When a surface As atom (bonded to 2 Ga and In, and to Hf of the adsorbate; 0.5 Å below the adsorbate-free surface's top heavy atom) beside intact adsorbed HfCl4 on clean In$_{0.5}$Ga$_{0.5}$As(110) (coverage 0.69 per nm²) is calculated with PBEsol ΔSCF on r2SCAN+rVV10 geometries (remark: its lab check passed, but had no case like this; the alloy is an ordered stand-in), the core-level As 3d5/2 binding-energy shift (relative to the substrate's own line) is 0.20 eV.